Simulation summary

RuAl2 (space group I4/mmm, no. 139), uniaxially strained by +2.25% along [001]
functional: AM05+SOC
volume: 13.8 Å³ per atom

HgSnN2 (space group I-42d, no. 122)
functional: optB88-vdW
formation energy: 0.48 eV per atom

Tl3SO4F (space group P-43m)
functional: PBEsol
mean electron effective mass: 0.30 electron masses

NaPS2 (space group R3m, no. 160)
functional: PBEsol
volume: 18.3 Å³ per atom